LDA gives Pb2ZrTiO6 (space group Amm2) a computed E_g^dir of 2.100 eV. r²SCAN+rVV10 predicts that HfWCSi (space group R3m) has an electronic DOS in a window of about ±0.2 eV centered on the Fermi energy of 0.252 states/eV per atom and a mean Fermi velocity ⟨v_F⟩ of 3.686 10⁵ m/s. PBE gives Cr2Al3Si (space group Fd-3m) a highest spin moment of any atom of 1.680 μ_B. r²SCAN gives cinnabar mercury(II) telluride (+2.25% (0001) biaxial strain, out-of-plane dimension fixed) a wavenumber of the lowest-lying optical phonon at the Brillouin zone centre (negative if imaginary) of 22.23 1/cm. r²SCAN predicts that HfZr3CN3 (space group R3m) (uniaxial strain ∥ [1-100]: +1%) has a unit-cell edge length a of 3.276 angstrom, a lattice constant c of 31.85 angstrom, a theoretical density of 8.573 g/cc, a mean NN distance of 2.277 angstrom, a minimum first-shell coordination distance d_min of C of 2.292 angstrom and a maximum distance from C to its first-shell neighbors of 2.311 angstrom. PBE gives ordered InP0.125As0.875 (space group R3) (uniaxial strain ∥ [1-100]: -0.75%) a computed band gap of 0.00 eV. MACE-MPA-0 (machine-learned potential) predicts that ordered InGa0.5Al0.5S3 (space group R3) has a wavenumber of the lowest-lying optical phonon at the Brillouin zone centre (negative if imaginary) of 66.30 1/cm. HSE06@PBE gives ordered Na0.5Li0.5S (space group P3m1) (+0.75% equibiaxial strain in (0001)) a computed band gap of 2.28 eV. PET-OMat-S (machine-learned potential) predicts that LiRh2As (space group Fm-3m) has a volume of 13.0 Å3/atom. PBE predicts that Ta4NbWCN5 (space group Pm) (uniaxial strain ∥ [010]: +2.25%) has an electronic DOS in a window of about ±0.4 eV centered on the Fermi energy of 0.157 states/eV per atom, a strain energy of 10.35 meV atom⁻¹ and a uniaxial stress (+ tensile, − compressive) of 12.64 GPa. HSE06@PBE gives ordered AlP0.8Sb0.2 (space group Imm2) a computed E_g^dir of 1.235 eV. PET-OMat-S (machine-learned potential) gives ordered Si0.25Ge0.75 (space group P3m1) a ΔH_f of 0.02 eV per atom. r²SCAN gives CaCu5-type YCu5 (-0.5% equibiaxial strain in (0001)) an ε_⊥ (normal to the (0001) plane) of 0.425 %. MACE-MPA-0 (machine-learned potential) gives ZnGePAs (space group P3m1) a wavenumber of the lowest-lying optical phonon at the Brillouin zone centre (negative if imaginary) of 73.13 1/cm. PBE predicts that titanium orthosilicate (space group P4_122) has a computed band gap of 3.59 eV. PBE+U predicts that RbAgVO3 (space group Cmcm) has a highest spin moment of any atom of 1.070 μ_B. PBEsol gives Sr3SiS (space group P3m1) (at 1 GPa) a volume of 31.1 Å3/atom. PBE gives LaLuAl2O6 (space group Pmma) an average electron effective mass of 0.83 m_e. SevenNet-l3i5 (machine-learned potential) predicts that Ta2VSi6 (space group C222) (+3% equibiaxial strain in (001)) has a volume of 14.7 Å3/atom. rev-vdW-DF2 predicts that ordered Si0.25Ge1.75Mo (space group Pm) has an electronic DOS in a window of about ±0.4 eV centered on the Fermi energy of 0.150 states/eV per atom. PBE predicts that Pt2GaBi (space group Pmmn) (-2% equibiaxial strain in (001)) has an electronic DOS in a window of about ±0.2 eV centered on the Fermi energy of 0.392 states/eV per atom. PBEsol gives B3V3N8 (space group P-6) a unit-cell edge length a of 7.429 angstrom, a lattice constant c of 2.803 angstrom, a theoretical density of 3.684 g/cc and a mean NN distance of 1.631 angstrom. PBEsol predicts that In2AlSbAs2 (space group Imm2) has a bulk modulus of 55 GPa. PBEsol gives PtPdSi2 (space group P2_1) (remark: doubtful: it relaxed to a cell whose proportions differ from the given one's by over 8%) a computed band gap of 0.00 eV.